Calculated properties

With r²SCAN+U, we obtain for Cs₂CoAlO₄ (C2, No. 5) an energy of formation of -2.10 eV per atom.
Calculations on RbMnBr₄ (R3̄, No. 148) with PBE yield an energy of formation of -1.05 eV per atom.